monoclinic Hf$_{2}$CrN$_{3}$ (space group C2/m), atomic ordering with Immm symmetry | DFT (PBE) | density of states within about 0.4 eV of the Fermi level: 0.321 states/eV per atom | spin polarisation near the Fermi level: -16.11 % | largest spin moment on one atom: 2.247 μB